Calculated properties

molybdenum phosphide (space group P-6m2), suspended (0001)-oriented film, 0.48 nm in thickness,, thickness 3 atomic layers, two Mo-terminated surfaces, T = 300 K, I ∥ [1-100] / PBEsol + non-self-consistent spin-orbit coupling on rescaled r²SCAN geometries (remark: not checked against measurements) / Sharvin conductance per width GSh/W at a Fermi-level offset of -0.2 eV: 8.51 G₀/nm / Sharvin conductance per width GSh/W at a Fermi-level offset of -0.1 eV: 7.64 G₀/nm / Sharvin conductance per width GSh/W at a Fermi-level offset of +0.1 eV: 7.86 G₀/nm / Sharvin conductance per width GSh/W at a Fermi-level offset of +0.2 eV: 8.28 G₀/nm
vacant O site in amorphous In–Ga–Zn oxide (In:Ga:Zn = 2:1:2), EF = E_CBM, μ = ½E(O2) / HSE06 (remark: a learned potential made the glass; not checked against measurements) / σ(E_f) at the most stable site across samples, q = +2: 0.12 eV / σ(E_f) at the most stable site across samples, q = 0: 0.17 eV
CH3C(O)CC(CH3)O_ads → CH3CCC(CH3)O_ads + O_ads step on the Ru/Si-terminated surface of CsCl-type RuSi(110) / harmonic transition-state theory on rev-vdW-DF2 (remark: this method missed its lab check on barriers) / decadic logarithm of the forward rate coefficient in s⁻¹ at 200 °C: 2.1 / decadic logarithm of the forward rate coefficient in s⁻¹ at 300 °C: 3.8 / decadic logarithm of the forward rate coefficient in s⁻¹ at 400 °C: 5.1 / log10 kb (s⁻¹ per site, unit coverages) at 300 °C: 3.3
(Ga, Ta) co-doped monoclinic ZrO2 (P21/c) with 12.5% Ga and 12.5% Ta on the cation sites, fully relaxed Zr24Ga4Ta4O64 supercell, one special quasi-random structure / HSE06 (remark: not checked against measurements) / calculated band gap (counting any defect levels): 5.00 eV
reaction TaCl5(g) + 11 SiH2Cl2(g) → TaSi2(s) + 9 SiHCl3(g) + 13/2 H2(g) / ωB97M-V with measured sublimation enthalpies and rev-vdW-DF2's formation energy of the solid (remark: this method missed its lab check) / ΔH(298 K) of reaction: -2.88 eV
amorphous 2:3:1 indium-gallium-zinc oxide, O atom (neighbours Ga at 1.81 Å (which has 4 O), Ga at 1.87 Å (3 O), In at 2.24 Å (5 O); 2.45 Å from the defect) at an O vacancy holding one H (charge +1; as H on metal; the missing O was bonded to 2 In and 1 Ga; nearest metals Ga at 1.7 Å, In at 2.1 Å, In at 3.3 Å, In at 3.5 Å and Ga at 3.6 Å) / r2SCAN (remark: not checked against measurements; a learned potential made the glass; without the cell's charged background, about 0.2 eV higher per unit of positive charge; with the core hole its sign may differ) / initial-state oxygen 1s core-electron binding energy minus its mean value in the film without defects: 0.30 eV / initial-state ΔBE(O 1s) vs. the same atom without the defect: 0.31 eV
H2O adsorbed on Si(100)-(2×1), with one F on each dimer atom, coverage 0.85 per nm², intact / RPA@PBEsol//r²SCAN+rVV10 (remark: not checked against measurements) / E_slab+ads − E_slab − E_ads,free: -0.45 eV
hafnium oxide (space group Pca21), arsenic substituting for oxygen (As_O), Wyckoff 4a site, coordinated by 3 Hf and 1 O, mean neighbour distance 2.21 Å / HSE06 / shortest As–Hf bond length, q = 0: 2.42 Å / displacement of As from the lattice site in charge state 0: 0.46 Å / shortest As–Hf bond length, q = -1: 2.47 Å / displacement of As from the lattice site in charge state -1: 0.52 Å
cubic diamond (C), Mn substitutional, with the pure elements as reservoirs / HSE06 (remark: a hybrid suits this metal reservoir poorly; not checked against measurements) / formation energy ΔEf with the Fermi level at the center of the bandgap: 7.49 eV / energetically most favorable charge state, Fermi level halfway between VBM and CBM: 0.00 e / ΔEf(q = +1) with the Fermi energy at the VBM: 6.11 eV / ΔEf(q = 0) with the Fermi energy at the VBM: 7.49 eV / ΔEf(q = -1) with the Fermi energy at the VBM: 10.59 eV
CaAu (space group Cmcm), r2SCAN structure, axes a < c < b / LAK + Boltzmann transport with a constant mean free path (remark: the same calculation in r2SCAN missed its lab check; a component's sign depends on the scattering that is assumed) / low-field ordinary Hall constant at 295 K for a field applied along the a direction (positive if hole-like): -0.495 ×10⁻¹⁰ m³/C / weak-field ordinary Hall coefficient at 295 K with the magnetic field along the b axis: 0.228 ×10⁻¹⁰ m³/C / initial slope dρ_H/dB of the ordinary Hall resistivity at 295 K for B ∥ c (negative if electron-like): -1.73 ×10⁻¹⁰ m³/C / direction-averaged ordinary low-field Hall coefficient RH at 295 K (negative for electrons): -0.666 ×10⁻¹⁰ m³/C
amorphous In-Ga-Zn oxide (In:Ga:Zn = 3:1:1), O atom (bonded to 2 In and 2 Ga; 3.82 Å from the defect) at interstitial H (charge +1; as a hydroxyl; nearest metals Zn at 2.4 Å, Zn at 2.4 Å, In at 2.6 Å, Zn at 2.8 Å and Zn at 2.9 Å) / r2SCAN (remark: not checked against measurements; a learned potential made the glass; without the cell's charged background, about 0.2 eV higher per unit of positive charge; with the core hole its sign may differ) / initial-state oxygen 1s core-electron binding energy minus its mean value in the film without defects: 0.56 eV / initial-state ΔBE(O 1s) vs. the same atom without the defect: -0.07 eV
non-crystalline Si3N4 with 4.3 surface NH2 and 4.3 surface NH per square nanometer, reaction N-H* + Hf(MeCp)2Me(OMe) → N-Hf(MeCp)2(OMe)* + CH4 (Hf(MeCp)2Me(OMe) = methoxo(methyl)bis(methylcyclopentadienyl)hafnium) at a full inhibitor layer of acetic acid (bound by AcOH + NH2* → C2H3O2* + NH3; 4.3 per nm²), 1.16 nm² surface unit cell / r²SCAN+rVV10 (remark: not checked against measurements; a spectator ligand has slipped on or left its metal; its edge-sharing tetrahedra may be unusually reactive; one patch of a glass that a learned potential made; the slab has a lower form) / energy of the transition state with respect to the separated reactants: 1.78 eV / barrier height measured from the adsorbed state: 2.64 eV / TS energy on the inhibited surface relative to that on the uninhibited surface, each at its best site: 1.76 eV / ΔEr for forming the adsorbed products from the non-interacting reactants: 0.56 eV / ΔE_rxn (separated reactants → separated products): -0.32 eV
O vacancy near the interface of amorphous Al2O3 on bixbyite In2O3(001), at a depth of 0.1 Å in amorphous Al2O3 from interface 1, with 2 Al and 2 In nearest neighbors / HSE06 (remark: one site in one model; one charge is only metastable; a nearby site is lower; a lower state of another sort isn't counted; includes a wider rearrangement of the stack; not converged with the cell's size; a lower structure may be missing; this method missed its lab check) / +2/+1 ionization level above the VBM of bixbyite In2O3: 2.82 eV / transition level below conduction band of bixbyite In2O3 (+2/+1): -0.22 eV / (+2/+1) charge transition level above the VBM of amorphous Al2O3: 3.00 eV / Ec − E(+2/+1), amorphous Al2O3: 2.44 eV / +2/0 ionization level above the VBM of bixbyite In2O3: 2.67 eV / transition level below conduction band of bixbyite In2O3 (+2/0): -0.06 eV
zinc oxide, platinum substituting for zinc (Pt_Zn), charge +2, spin 1, about C3v symmetry, nucleus: Pt with 5 O at 2.00 to 2.03 Å, part of the defect and with the most spin / PBEsol on HSE06 geometries (remark: transition-metal guests' couplings missed their lab check; the ground state is unsure; the orbital term is left out, and may be large) / ¹⁹⁵Pt dipolar hyperfine constant A_dip (A∥ = A_iso + 2A_dip): -242 MHz
gas-phase ion-pair dissociation e⁻ + SiH2FCl → SiH2F⁺ + Cl⁻ + e⁻ / r²SCAN-D4//ωB97X-D3(BJ) (remark: not checked against measurements) / thermochemical reaction threshold ΔE(0 K): 9.48 eV
polar orthorhombic Hf0.5Zr0.5O2 (space group 29) with a cation-site Ce fraction of 12.5%, fully relaxed Hf14Zr14Ce4O64 supercell, one special quasi-random structure / PBEsol (remark: not checked against measurements) / Hill average of the bulk modulus, KH: 210 GPa / Hill shear modulus, GH: 98 GPa